{"compound": "the aqueous conversion of [Sr(C4H4O6)(OH)(H2O)5]⁻ (distorted pentagonal bipyramidal, singlet, ligand bound by 1 carboxyl O, protonated at alcohol O ×2) to [Sr(C4H4O6)(OH)(H2O)3]⁻ (capped trigonal prismatic, singlet, ligand bound by 2 alcohol OH and 1 carboxyl O, protonated at coordinated alcohol O ×2)", "system": "balanced by liquid water; ligand, in any protonation state: L-tartrate", "method": "ωB97M-V/SMD//B3LYP-D4 with no outer waters", "remark": "not checked against measurements", "standard free energy change ΔG° at 25 °C [kJ/mol]": -2.9}
{"compound": "aqueous conversion of [Fe(C3H2O4)2(H2O)2]²⁻ (octahedral, quintet, ligand bound by 4 carboxyl O) to [Fe(C3H2O4)2]²⁻ (tetrahedral, quintet, ligand bound by 4 carboxyl O)", "system": "balanced by liquid water; ligand, in any protonation state: malonate", "method": "ωB97M-V/SMD//B3LYP-D4 with no outer waters", "remark": "not checked against measurements", "standard free energy change ΔG° at 25 °C [kJ/mol]": 19.7}
{"compound": "aqueous conversion of [Ta(C2H4O2)(OH)4]⁻ (distorted octahedral, singlet, ligand bound by 2 alcohol O) to [Ta(C2H5O2)(OH)5]⁻ (octahedral, singlet, ligand bound by 1 alcohol O, protonated at alcohol O)", "system": "balanced by liquid water; ligand, in any protonation state: ethylene glycol", "method": "r²SCAN-D4/SMD//B3LYP-D4 with no outer waters", "remark": "not checked against measurements", "standard free energy change ΔG° at 25 °C [kJ/mol]": 15.0}
{"compound": "the aqueous conversion of [Zr(C4H5NO4)(OH)2(H2O)2] (pentagonal bipyramidal, singlet, ligand bound by 1 amine N and 2 carboxyl O) to [Zr(C4H5NO4)(OH)2(H2O)3] (dodecahedral, singlet, ligand bound by 1 amine N and 2 carboxyl O)", "system": "balanced by liquid water; ligand, in any protonation state: iminodiacetate", "method": "r²SCAN-D4/SMD//B3LYP-D4 with no outer waters", "remark": "not checked against measurements", "standard free energy change ΔG° at 25 °C [kJ/mol]": 18.6}
{"compound": "the aqueous conversion of [Ta(C3H2O4)(C3H3O4)(OH)3]⁻ (distorted octahedral, singlet, ligand bound by 3 carboxyl O, protonated at carboxyl O) to [Ta(C3H2O4)2(OH)2]⁻ (octahedral, singlet, ligand bound by 4 carboxyl O)", "system": "balanced by liquid water; ligand, in any protonation state: malonate", "method": "PBE0-D3(BJ)/SMD//B3LYP-D4 with no outer waters", "remark": "not checked against measurements", "standard free energy change ΔG° at 25 °C [kJ/mol]": -15.3}
{"compound": "aqueous conversion of [Cu(C8H4O4)(H2O)5] (octahedral, doublet, ligand bound by 1 carboxyl O) to [Cu(C8H4O4)(H2O)3] (square pyramidal, doublet, ligand bound by 2 carboxyl O)", "system": "balanced by liquid water; ligand, in any protonation state: phthalate", "method": "ωB97M-V/SMD//B3LYP-D4 with no outer waters", "remark": "not checked against measurements", "standard free energy change ΔG° at 25 °C [kJ/mol]": -13.9}
{"compound": "aqueous conversion of [Ce(O2)(H2O)7]²⁺ (distorted tricapped trigonal prismatic, singlet, ligand bound by 2 O) to [Ce(O2)(H2O)6]²⁺ (dodecahedral, singlet, ligand bound by 2 O)", "system": "balanced by liquid water; ligand, in any protonation state: peroxide", "method": "ωB97M-V/SMD//B3LYP-D4 with no outer waters", "remark": "not checked against measurements", "standard free energy change ΔG° at 25 °C [kJ/mol]": -4.0}
{"compound": "the aqueous conversion of [Zn(C4H13N3)(H2O)3]²⁺ (octahedral, singlet, ligand bound by 3 amine N) to [Zn(C4H13N3)(H2O)2]²⁺ (trigonal bipyramidal, singlet, ligand bound by 3 amine N)", "system": "balanced by liquid water; ligand, in any protonation state: diethylenetriamine", "method": "ωB97M-V/SMD//B3LYP-D4 with 12 explicit outer waters and a learned potential's vibrations", "remark": "not checked against measurements; unsure by about 10 kJ/mol", "standard free energy change ΔG° at 25 °C [kJ/mol]": 4.0}
{"compound": "aqueous conversion of [Cr(C2H7O7P2)(H2O)5]²⁺ (octahedral, quartet, ligand bound by 1 phosphoryl O, protonated at alcohol O and phosphoryl O ×3) to [Cr(C2H7O7P2)(H2O)4]²⁺ (octahedral, quartet, ligand bound by 2 phosphoryl O, protonated at alcohol O and phosphoryl O ×3)", "system": "balanced by liquid water; ligand, in any protonation state: 1-hydroxyethane-1,1-diphosphonate", "method": "ωB97M-V/SMD//B3LYP-D4 with no outer waters", "remark": "not checked against measurements", "standard free energy change ΔG° at 25 °C [kJ/mol]": -12.0}
{"compound": "aqueous conversion of [ReO3(H2PO4)(H2O)2] (octahedral, singlet, ligand bound by 1 phosphoryl O, protonated at phosphoryl O ×2) to [ReO3(H3PO4)(OH)] (trigonal bipyramidal, singlet, ligand bound by 1 phosphoryl O, protonated at phosphoryl O ×3)", "system": "balanced by liquid water; ligand, in any protonation state: phosphate", "method": "ωB97M-V/SMD//B3LYP-D4 with 12 explicit outer waters and a learned potential's vibrations", "remark": "not checked against measurements; unsure by about 10 kJ/mol", "standard free energy change ΔG° at 25 °C [kJ/mol]": 12.0}
{"compound": "aqueous conversion of [La(C3H3O4)(H2O)8]²⁺ (tricapped trigonal prismatic, singlet, ligand bound by 1 carboxyl O, protonated at carboxyl O) to [La(C3H3O4)(H2O)7]²⁺ (square antiprismatic, singlet, ligand bound by 1 carboxyl O, protonated at carboxyl O)", "system": "balanced by liquid water; ligand, in any protonation state: malonate", "method": "ωB97M-V/SMD//B3LYP-D4 with no outer waters", "remark": "not checked against measurements", "standard free energy change ΔG° at 25 °C [kJ/mol]": -2.2}
{"compound": "aqueous conversion of [ScF3(OH)(H2O)2]⁻ (distorted octahedral, singlet) to [ScF3(OH)(H2O)]⁻ (trigonal bipyramidal, singlet)", "system": "water gained or lost referenced to the liquid", "method": "PBE0-D3(BJ)/SMD//B3LYP-D4 with no outer waters", "remark": "not checked against measurements", "standard free energy change ΔG° at 25 °C [kJ/mol]": 0.0}
{"compound": "aqueous conversion of [La(SO4)(OH)(H2O)6] (distorted dodecahedral, singlet, ligand bound by 1 sulfuryl O) to [La(SO4)(OH)(H2O)3] (octahedral, singlet, ligand bound by 2 sulfuryl O)", "system": "balanced by liquid water; ligand, in any protonation state: sulfate", "method": "r²SCAN-D4/SMD//B3LYP-D4 with no outer waters", "remark": "not checked against measurements", "standard free energy change ΔG° at 25 °C [kJ/mol]": 5.4}
{"compound": "aqueous conversion of [As(C3H3O4)2(OH)4]⁻ (octahedral, singlet, ligand bound by 2 carboxyl O, protonated at carboxyl O ×2) to [As(C3H2O4)(C3H3O4)(OH)3]⁻ (octahedral, singlet, ligand bound by 3 carboxyl O, protonated at carboxyl O)", "system": "balanced by liquid water; ligand, in any protonation state: malonate", "method": "LC-ωPBE-D3(BJ)/SMD//B3LYP-D4 with no outer waters", "remark": "not checked against measurements", "standard free energy change ΔG° at 25 °C [kJ/mol]": -24.9}
{"compound": "aqueous conversion of [Ru(NH3)6(H2O)]⁴⁺ (capped trigonal prismatic, singlet) to [Ru(NH3)6(H2O)]⁴⁺ (capped octahedral, singlet)", "method": "ωB97M-V/SMD//B3LYP-D4 with 12 explicit outer waters and a learned potential's vibrations", "remark": "not checked against measurements; unsure by about 10 kJ/mol", "standard free energy change ΔG° at 25 °C [kJ/mol]": 9.0}
{"compound": "the aqueous conversion of [Fe(C7H5O2)(H2O)5]²⁺ (octahedral, sextet, ligand bound by 1 carboxyl O) to [Fe(C7H5O2)(H2O)4]²⁺ (octahedral, sextet, ligand bound by 2 carboxyl O)", "system": "balanced by liquid water; ligand, in any protonation state: benzoate", "method": "PBE0-D3(BJ)/SMD//B3LYP-D4 with no outer waters", "remark": "not checked against measurements", "standard free energy change ΔG° at 25 °C [kJ/mol]": 12.6}